Crystal & Symmetry & Case & Method & Remark & Result \\
\hline
gas-phase dissociation In(MeCp)Me → In(MeCp) + CH3 & - & - & r2SCAN-D4//ωB97X-D3(BJ) & not checked against measurements & bond dissociation energy (BDE) at 0 K 0.22 eV \\
the gas-phase ion-pair formation e⁻ + SiF4(NH3) → SiF4⁻ + NH3⁺ + e⁻ & - & - & PBE0-D3(BJ)//ωB97X-D3(BJ) & not checked against measurements & thermochemical threshold at 0 K 10.59 eV \\
diamond (C) & - & oxygen interstitial defect (O$_\text{i}$), zero net charge & DFT (r2SCAN) & rough, as an atom is too loosely held to be harmonic & on-site IFC of O (softest axis) 5.1 eV/Å²; O self-force constant in the principal direction of intermediate stiffness 30.9 eV/Å²; maximum principal value of the onsite force-constant tensor Φ$_{ii}$ of the oxygen atom 148 eV/Å² \\
gas-phase ion-pair formation e⁻ + SiMe3(Me-amd) → SiMe3⁺ + Me-amd⁻ + e⁻ & - & Me-amd: N,N'-dimethylacetamidinato & r2SCAN-D4//ωB97X-D3(BJ) & not checked against measurements & thermochemical threshold at 0 K 8.46 eV \\
a-SiOC (9 at.% C, H-free, Si$_{42}$C$_{10}$O$_{64}$ supercell) & - & one CO2 molecule, diffusion bottleneck of a single cell, in an Si9O9 ring, centered 2.43 Å from the closest atom of the guest-free glass, closest contact d(C–O) = 2.52 Å & rev-vdW-DF2 on r2SCAN+rVV10 geometries & not checked against measurements; the glass is a bond-switching model; for the intact gas, which may also react with the glass & gas permeation barrier, taken as the maximum insertion energy along the easiest path through the glass with respect to the free gas 0.36 eV; percolation barrier for diffusion through the glass, measured from the deepest site 0.78 eV \\
reduced-density amorphous InGaZnO$_4$ (ρ = 5.53 g cm⁻³) & - & O atom (bonded to 1 Ga and 2 Zn; to 1 Ga and 3 Zn without the defect; 1.60 Å from the defect) at interstitial H (charge -1; as a hydroxyl; nearest metals Ga at 2.2 Å, Zn at 2.4 Å, In at 2.7 Å, Ga at 2.8 Å and Zn at 2.9 Å) & DFT (r2SCAN) & not checked against measurements; a learned potential made the glass; metals trap two of the electrons, and in HSE06 such forms are almost never as stable as charge +1; includes a lasting rearrangement of the glass; without the cell's charged background, about 0.2 eV higher per unit of positive charge; with the core hole its sign may differ & initial-state O 1s core-level shift (CLS) from the mean O binding energy in the defect-free film -0.59 eV; initial-state O 1s core-level binding energy shift relative to the same atom in the defect-free structure -0.53 eV \\
surface reaction Pt(CH$_3$)$_2$(ads) + O(ads) → Pt(CH$_2$)(CH$_3$)(ads) + OH(ads) on Pt(111) & - & - & harmonic transition-state theory on RPBE//rev-vdW-DF2 & - & log₁₀(k$_1$/s⁻¹), forward step, per site with θ = 1 for each adsorbed reactant, T = 200 °C -0.5; log₁₀(k$_1$/s⁻¹), forward step, per site with θ = 1 for each adsorbed reactant, T = 300 °C 1.6; log₁₀(k$_1$/s⁻¹), forward step, per site with θ = 1 for each adsorbed reactant, T = 400 °C 3.1; log10 of the reverse rate constant in s⁻¹ at 300 °C, per site at unit coverages 1.0 \\
the intermediate in the aqueous cleavage of the Si-Cl bond of Si(OSiH3)2(OH)-Cl (a cluster model of SiO2 with leftover Cl) by water (helped by HF) & - & 3 further explicit waters, etchant at 1 mol/L, associative path; at this point: adduct & B3LYP-D4/C-PCM & - & Si–Cl distance to the leaving group 2.351 angstrom \\
non-crystalline In–Ga–Zn oxide with [In]:[Ga]:[Zn] = 1:1:4 & - & O atom (bonded to 1 In and 3 Zn; 3.79 Å from the defect) at interstitial H (charge -1; as a hydroxyl; nearest metals Zn at 2.2 Å, Zn at 2.7 Å, In at 2.7 Å, Zn at 2.7 Å and Zn at 2.8 Å) & LAK on r2SCAN geometries & such values missed their lab check; a learned potential made the glass; it may ionize in a larger cell; metals trap two of the electrons, and in HSE06 such forms are almost never as stable as charge +1; the sign means little, as η is near 1 & NQCC C_Q for ¹⁷O -1.71 MHz \\
the reaction Si2* → 2 Si* on Ru(0001) & - & - & optB88-vdW//rev-vdW-DF2 & the same calculation in rev-vdW-DF2 missed its lab check; an adsorbate's atoms are at most weakly bonded to each other & forward activation barrier from the adsorbed reactant 0.19 eV \\
non-crystalline In–Ga–Zn oxide with [In]:[Ga]:[Zn] = 3:1:2 & - & Ga atom (bonded to 5 O; 2.41 Å from the defect) at interstitial H (charge +1; as a hydroxyl; nearest metals Zn at 2.3 Å, Ga at 2.4 Å, Zn at 2.7 Å, In at 2.8 Å and Ga at 2.9 Å) & DFT (r2SCAN) & not checked against measurements; a learned potential made the glass; without the cell's charged background, about 0.2 eV higher per unit of positive charge; with the core hole its sign may differ & initial-state Ga 1s core-level shift (CLS) from the mean Ga binding energy in the defect-free film -0.12 eV; initial-state Ga 1s core-level binding energy shift relative to the same atom in the defect-free structure 0.24 eV \\
atomic F adlayer on Si-terminated Mo$_3$Si(110) & - & slab cell with a surface area of 1.35 nm² & RPBE//rev-vdW-DF2 & not checked against measurements & average formation energy per adsorbed species at 0.7 per square nanometre, relative to F$_2$ in the gas phase -3.71 eV; average formation energy per adsorbed species at 3.0 per square nanometre, relative to F$_2$ in the gas phase -3.69 eV; average formation energy per adsorbed species at 5.9 per square nanometre, relative to F$_2$ in the gas phase -3.64 eV \\
tetragonal (P42/nmc) Hf$_{0.5}$Zr$_{0.5}$O$_2$:Sr with Sr at a cation-site fraction of 3.12% and compensating V_O at an O-site fraction of 1.56% & - & on a (111) polar-phase template at 0% epitaxial strain, in its own energetically favored orientation, one Zr$_{16}$Hf$_{15}$SrO$_{63}$ quasirandom configuration & HSE06 on r2SCAN+rVV10 geometries & not checked against measurements & calculated E$_g$ (counting any defect levels) 5.70 eV \\
decomposition of MoI$_4$(g) into Mo(s) and 2 I2(g) & - & - & RPBE//rev-vdW-DF2 & this method missed its lab check, putting depositions too far uphill & E$_{elec}$(products) − E$_{elec}$(reactants) 1.28 eV; Δ$_r$G at 200 °C, p$_i$ = 1 bar for every gas 0.78 eV; Δ$_r$G at 300 °C, p$_i$ = 1 bar for every gas 0.69 eV; Δ$_r$G at 400 °C, p$_i$ = 1 bar for every gas 0.60 eV \\
MoP & P$\bar{6}$m2, hexagonal & unsupported 1.68-nm-thick nanosheet with (10$\bar{1}$0) faces, made, thickness: 12 atomic layers, surfaces: nonequivalent, top termination: P & DFT (r2SCAN) & - & N(E$_F$) 0.489 states/(eV atom) \\
N in place of one Si atom in the top plane of the Si-terminated C49-TiSi2(021) surface & - & axes a < c < b, N relaxes off the site & BEEF-vdW on rescaled rev-vdW-DF2 geometries & the same calculation in rev-vdW-DF2 missed its lab check on pure metals; the real surface would probably be partly covered by its own adatoms & E$_{subst}$ for N replacing Si, with μ(N) = E(NH$_3$, gas) − (3/2)E(H$_2$, gas) and μ(Si) = E(solid Si) per atom 0.26 eV; ΔE$_{seg}$ (this site minus the equivalent site at 5.4 Å depth) -2.28 eV \\
am-Al$_2$O$_3$ with a surface F concentration of 7.2 at./nm² & - & F atom (bonded to H, and to Al of the surface; donating an H bond to F) of intact adsorbed HF, surface coverage 0.90 nm⁻² & PBEsol ΔSCF on r2SCAN+rVV10 geometries & its lab check passed, but had no case like this; one small patch, and a learned potential made the glass; the surface is metastable, as it has a lower form; at best metastable, as a reacted form is lower; a bond of the surface opens & fluorine 1s ionisation energy referred to the adsorbate-free surface's vacuum level after calibration against a single measured line 694.07 eV \\
interstitial O in non-crystalline In-Ga oxide of metal ratio In:Ga = 1:5 & - & peroxide dumbbell when relaxed at charge 0, O–Ga 2.00/2.02 Å at one end, O–Ga 1.86 Å and O–In 2.52 Å at the other & HSE06 (relaxed in HSE06) & a learned potential made the glass; not checked against measurements, and a related check on crystals missed; one site in one model & effective U parameter (correlation energy) -1.02 eV \\
monoclinic P21/c Hf$_{0.5}$Zr$_{0.5}$O$_2$ with 12.5% of the cation sites substituted by W and 6.25% left vacant for charge compensation & - & 0 GPa, Zr$_{14}$Hf$_{12}$W$_4$O$_{64}$ quasirandom supercell, single configuration & HSE06 on r2SCAN+rVV10 geometries & not checked against measurements; the polar phase is strongly distorted & relative energy with respect to the ferroelectric Pca2_1 phase -61.2 meV per formula unit \\
diamond cubic Si & Fd$\bar{3}$m, cubic & complex of substitutional platinum and substitutional nitrogen (Pt$_\text{Si}$–N$_\text{Si}$), charge 0, spin 1/2, about C1 symmetry, nucleus: Si with 3 Si at 2.35 to 2.36 Å and 1 Pt at 2.37 Å, 2.37 Å from the atom with the most spin & hybrid DFT (HSE06) & this charge is never the stable one; the isotropic part lacks core polarization & ²⁹Si A-tensor principal component of least magnitude -124 MHz; ²⁹Si hyperfine parameter A$_2$ (principal values ordered by magnitude) -126 MHz; largest-magnitude principal value of the ²⁹Si hyperfine tensor -184 MHz \\
clean NiSi(010) slab (Miller indices referred to the Pnma cell with b shortest) & - & C atom (in C4F5; bonded to F and 2 C, and to Si of the surface) of reacted hexafluorobutadiene (split into C4F5 (on Ni and Si) and F (on Si)), surface coverage 0.89 nm⁻² & r2SCAN ΔSCF on r2SCAN+rVV10 geometries & its lab check passed, but had no case like this; the thin slab distorts; the surface is metastable, as it has a lower form; other products may be lower & C 1s core-electron binding energy (CEBE) from E$_F$ on a scale anchored to one measured line 285.73 eV \\
reaction Mo(N(CH3)2)4* → Mo(N(CH3)2)3* + N(CH3)2* on Mo/N-terminated β-Mo2N(001) & - & - & rev-vdW-DF2 & this method puts whole depositions too far uphill & ΔE$_{rxn}$ (species adsorbed separately) -1.50 eV \\
Ir(111), with a quarter layer of O in fcc hollows (2×2) & - & reaction Pt(MeCp)Me3 → C9H15Pt* + H* (dissociative adsorption), in-plane supercell area 1.02 nm² & r2SCAN+rVV10 & - & net Bader charge of the reacting Ir atom at the saddle point 0.01 e; net Bader charge of the reacting C atom at the saddle point -0.09 e; net Bader charge of the reacting H atom at the saddle point 0.03 e \\
gas-phase dissociative ionization e⁻ + dmae → CH2NMe2⁺ + HCHO + 2 e⁻ & - & parent molecule: 2-dimethylaminoethoxyl radical & PBE0-D3(BJ)//ωB97X-D3(BJ) & not checked against measurements & thermochemical threshold at 0 K 6.01 eV \\